Simulation summary

r²SCAN run on Mg2Cd2S3Se [Cmmm, #65], neutral V_Cd defect, supercell of 32 atoms finished: average displacement of first-nearest-neighbor atoms away from the defect site = 0.063 Å, largest displacement of a host atom = 0.116 Å
r2SCAN+rVV10 run on PdPt3S4 [P42/m, #84], I_S defect, substitution level 1/16 finished: substitution energy E_sub = 2.23 eV
LDA run on SrCu2O3 [Cmmm, #65], Rb_Sr defect, substitution level 1/6 finished: mean density of states in a window of roughly ±0.4 eV centred on EF = 0.318 states/eV per atom
r2SCAN+rVV10 run on V6Mo2Mn [C2/m] finished: mean density of states in a window of roughly ±0.2 eV centred on EF = 0.975 states/eV per atom
r2SCAN+D3(BJ) run on HfZr2NbS8 [C2/m, #12] finished: enthalpy of formation = -1.69 eV atom⁻¹
r2SCAN+D3(BJ)-ATM run on Ga5AlP2As4 [P3m1, #156], neutral V_Ga defect (site 2 of 5), relative to the pure elements, supercell of 36 atoms (remark: doubtful) finished: defect formation enthalpy ΔHf = 4.59 eV
r²SCAN run on Sc8Au6InSn [C2/m, #12] finished: enthalpy of formation = -0.80 eV atom⁻¹
MS-B86bl run on TiS2 [I41/amd, #141], Gd_Ti defect, substitution level 1/8 finished: theoretical energy gap between occupied and unoccupied states = 0.000 eV